{"formula": "Ta₅B₆", "sg": "Cmmm", "case": "single chromium impurity atom", "xc": "r2SCAN", "solution energy of Cr [eV]": 0.14, "solution energy of Cr at the solubility limit [eV]": 0.52, "Cr-induced volume change per dopant atom [Å³]": -3.6}